Computed values

compound  space group  case  method  remark  result
trigonal ordered Cd<sub>0.875</sub>Hg<sub>0.125</sub>S<sub>0.75</sub>Se<sub>0.25</sub>  P3m1, #156  -  TPSS  -  hole conductivity effective mass (directional harmonic mean) 0.255 m₀
CuAlTe2  I-42d  +3% biaxial strain in the (001) plane  DFT-PBEsol  -  hole conductivity effective mass (directional harmonic mean) 0.223 m₀; energy difference ΔE with respect to the unstrained lattice 9.732 meV per atom; mean in-plane stress (negative in compression) 1.903 GPa
rhombohedral BaNa<sub>4</sub>As<sub>2</sub>  R-3m, #166  -  DFT-PBEsol  -  hole conductivity effective mass (directional harmonic mean) 0.609 m₀
orthorhombic GeSi<sub>2</sub>O<sub>6</sub>  C222, #21  +1.6% (001) biaxial strain  DFT-r2SCAN  doubtful  hole conductivity effective mass (directional harmonic mean) 2.817 m₀
rhombohedral MgCs<sub>4</sub>As<sub>2</sub>  R-3m, #166  -  DFT-PBEsol  -  hole conductivity effective mass (directional harmonic mean) 1.361 m₀
trigonal ZnCd<sub>5</sub>SSe<sub>5</sub>  P3m1, #156  -  DFT-r2SCAN  -  hole conductivity effective mass (directional harmonic mean) 0.297 m₀
monoclinic Sr<sub>2</sub>SiCN<sub>4</sub>  C2/m, #12  -  DFT-PBEsol  -  hole conductivity effective mass (directional harmonic mean) 1.200 m₀; G<sub>H</sub> 16.84 GPa; Young's modulus (Voigt–Reuss–Hill average) 44.73 GPa; Poisson's ratio ν<sub>H</sub> in the Hill approximation 0.328; polycrystalline longitudinal sound velocity 4.544 km s⁻¹
monoclinic VRbOBr<sub>4</sub>  C2, #5  -  rev-vdW-DF2  doubtful  hole conductivity effective mass (directional harmonic mean) 3.987 m₀
monoclinic ZnPbMg<sub>2</sub>Te<sub>4</sub>  Pm, #6  -  DFT-PBEsol  doubtful  hole conductivity effective mass (directional harmonic mean) 0.353 m₀
Mg3Cd2Zn3O8  Cm  at 12 GPa  DFT-r2SCAN  -  hole conductivity effective mass (directional harmonic mean) 1.125 m₀
LaInTeSe  R3m  -  PBEsol+SOC  -  hole conductivity effective mass (directional harmonic mean) 0.227 m₀
triclinic C<sub>18</sub>H<sub>14</sub>O<sub>2</sub>S<sub>2</sub>  P-1, #2  under 2 GPa pressure  OFR2  -  hole conductivity effective mass (directional harmonic mean) 1.391 m₀